1. orthorhombic CoIrRuNb in #47: r2SCAN+rVV10 atomic volume 13.6 A^3/atom